We ran r2SCAN on Ca2Cu5Zn5 (Pmmm) and found that its average Bader volume of Ca is 13.6 Å³, its average Bader volume of Cu is 15.8 Å³ and its average Bader volume of Zn is 16.7 Å³.

We ran r2SCAN on Na3LiTi2Si4O14·2H2O (C2/c) and found that its average Bader volume of Na is 8.3 Å³, its average Bader volume of Li is 3.2 Å³, its average Bader volume of Ti is 6.9 Å³, its average Bader volume of H is 2.0 Å³, its average Bader volume of Si is 2.8 Å³ and its average Bader volume of O is 16.0 Å³.

When Y5Ru3 (I4/mcm) is calculated with r2SCAN, the average Bader volume of Y is 18.0 Å³ and the average Bader volume of Ru is 32.9 Å³.

When Ta3Mn8In (P3m1) is calculated with r2SCAN, the average Bader volume of Ta is 16.4 Å³, the average Bader volume of Mn is 13.1 Å³ and the average Bader volume of In is 17.7 Å³.

When NiCuSi (P63/mmc) is calculated with r2SCAN, the average Bader volume of Ni is 11.6 Å³, the average Bader volume of Cu is 10.3 Å³ and the average Bader volume of Si is 11.6 Å³.

When Zr6Ir5Pd (P2/m) is calculated with r2SCAN, the average Bader volume of Zr is 12.9 Å³, the average Bader volume of Ir is 23.5 Å³ and the average Bader volume of Pd is 19.8 Å³.

When IrGa (C2/m) is calculated with r2SCAN, the average Bader volume of Ir is 17.9 Å³ and the average Bader volume of Ga is 10.4 Å³.

When La2AgSn2 (C2/m) is calculated with r2SCAN, the average Bader volume of La is 26.2 Å³, the average Bader volume of Ag is 24.6 Å³ and the average Bader volume of Sn is 33.3 Å³.

When Pu3GeC (P6_3/mmc) is calculated with r2SCAN, the average Bader volume of Pu is 21.5 Å³, the average Bader volume of Ge is 29.6 Å³ and the average Bader volume of C is 12.2 Å³.

We ran r2SCAN on ZrRuTe (F-43m) and found that its average Bader volume of Zr is 15.0 Å³, its average Bader volume of Ru is 20.8 Å³ and its average Bader volume of Te is 26.5 Å³.

When CrRhCl6 (C2) is calculated with r2SCAN+U+rVV10, the average Bader volume of Cr is 9.0 Å³, the average Bader volume of Rh is 13.1 Å³ and the average Bader volume of Cl is 25.6 Å³.

When Zr2Ni17 (R-3m) is calculated with r2SCAN, the average Bader volume of Zr is 13.4 Å³ and the average Bader volume of Ni is 11.5 Å³.

When Li2Ge3Br8 (C2/m) is calculated with r2SCAN+rVV10, the average Bader volume of Li is 4.0 Å³, the average Bader volume of Ge is 17.4 Å³ and the average Bader volume of Br is 35.8 Å³.

When CuPdTeO6 (C2/c) is calculated with r2SCAN+U, the average Bader volume of Cu is 9.6 Å³, the average Bader volume of Pd is 10.7 Å³, the average Bader volume of Te is 8.6 Å³ and the average Bader volume of O is 11.9 Å³.

When LaCu3Se3 (R-3) is calculated with r2SCAN, the average Bader volume of La is 21.3 Å³, the average Bader volume of Cu is 14.4 Å³ and the average Bader volume of Se is 27.9 Å³.

When SnWO4 (P2_1/c) is calculated with r2SCAN, the average Bader volume of Sn is 20.9 Å³, the average Bader volume of W is 9.1 Å³ and the average Bader volume of O is 14.4 Å³.

We ran r2SCAN+rVV10 on YSe2Cl2 (C2/m) and found that its average Bader volume of Y is 14.1 Å³, its average Bader volume of Se is 33.5 Å³ and its average Bader volume of Cl is 31.8 Å³.

We ran r2SCAN+rVV10 on CoGeTe3 (R-3) and found that its average Bader volume of Co is 12.4 Å³, its average Bader volume of Ge is 20.3 Å³ and its average Bader volume of Te is 31.9 Å³.

When YIr4In (F-43m) is calculated with r2SCAN, the average Bader volume of Y is 13.5 Å³, the average Bader volume of Ir is 18.6 Å³ and the average Bader volume of In is 16.4 Å³.

When KNH2SO3 (Pbcm) is calculated with r2SCAN, the average Bader volume of K is 19.9 Å³, the average Bader volume of N is 15.8 Å³, the average Bader volume of H is 3.2 Å³, the average Bader volume of S is 4.0 Å³ and the average Bader volume of O is 18.1 Å³.

We ran r2SCAN on RhPdSi (F-43m) and found that its average Bader volume of Rh is 17.6 Å³, its average Bader volume of Pd is 17.0 Å³ and its average Bader volume of Si is 9.7 Å³.

We ran r2SCAN on Li2PbMgCl6 (R3) and found that its average Bader volume of Li is 3.8 Å³, its average Bader volume of Pb is 24.1 Å³, its average Bader volume of Mg is 5.7 Å³ and its average Bader volume of Cl is 31.5 Å³.

When ZrMn6Sn4Ge2 (P6/mmm) is calculated with r2SCAN, the average Bader volume of Zr is 15.8 Å³, the average Bader volume of Mn is 13.0 Å³, the average Bader volume of Sn is 22.8 Å³ and the average Bader volume of Ge is 19.5 Å³.

When TlRhUSe3 (Cmcm) is calculated with r2SCAN+rVV10, the average Bader volume of Tl is 27.9 Å³, the average Bader volume of Rh is 19.0 Å³, the average Bader volume of U is 19.2 Å³ and the average Bader volume of Se is 27.1 Å³.

We ran r2SCAN on Rb4NaZn3F12 (Im-3m) and found that its average Bader volume of Rb is 22.3 Å³, its average Bader volume of Na is 7.7 Å³, its average Bader volume of Zn is 8.1 Å³ and its average Bader volume of F is 13.8 Å³.

We ran r2SCAN+rVV10 on CeSb2 (Cmce) and found that its average Bader volume of Ce is 22.2 Å³ and its average Bader volume of Sb is 32.8 Å³.

When Sr3La (P-6m2) is calculated with r2SCAN, the average Bader volume of Sr is 43.9 Å³ and the average Bader volume of La is 68.7 Å³.

We ran r2SCAN on Sc2Mg3Ru (P4/mmm) and found that its average Bader volume of Sc is 13.0 Å³, its average Bader volume of Mg is 23.4 Å³ and its average Bader volume of Ru is 29.7 Å³.

We ran r2SCAN+U on K2MnV4O12 (P2_1/c) and found that its average Bader volume of K is 19.4 Å³, its average Bader volume of Mn is 9.4 Å³, its average Bader volume of V is 7.8 Å³ and its average Bader volume of O is 17.6 Å³.

We ran r2SCAN on MgTiAuZn (F-43m) and found that its average Bader volume of Mg is 5.5 Å³, its average Bader volume of Ti is 11.4 Å³, its average Bader volume of Au is 29.3 Å³ and its average Bader volume of Zn is 19.7 Å³.

When HfZr8Co2 (P-1) is calculated with r2SCAN, the average Bader volume of Hf is 21.7 Å³, the average Bader volume of Zr is 20.5 Å³ and the average Bader volume of Co is 21.7 Å³.

We ran r2SCAN+rVV10 on CsNbS3 (P2_1/m) and found that its average Bader volume of Cs is 35.6 Å³, its average Bader volume of Nb is 13.3 Å³ and its average Bader volume of S is 31.7 Å³.